DFT results

Formula & Space group & Case & Functional & Calculated E$_g$ [eV] & measured \\
\hline
Hf1 Pt1 S8 V2 & C2/m, monoclinic & - & MVS & 0.00 & - \\
Hg1 Se4 Si1 Tl2 & I$\bar{4}$2m, tetragonal & biaxially strained by +1.5% in the (100) plane & TPSS & 1.05 & - \\
cesium bisulfide (CsHS) & R3m, rhombohedral & - & DFT (LDA) & 2.98 & - \\
Sn2GeSi2 & R-3m & - & optB86b-vdW & 0.00 & - \\
Ca1 Mo2 O8 Pb1 & I$\bar{4}$, tetragonal & - & DFT-r2SCAN & 3.06 & - \\
CdCN2 & C2/m & - & evGW@r2SCAN & 4.23 & - \\
Al5 Co4 Pt1 & P4/mmm, tetragonal & sheared by +2.25% between the [110] and [001] axes & HSE12s+SOC & 0.00 & - \\
BiO2 & C2/c & - & DFT-r2SCAN & 1.64 & optical gap 2.0 eV (monoclinic, powder, UV-Vis diffuse reflectance) \\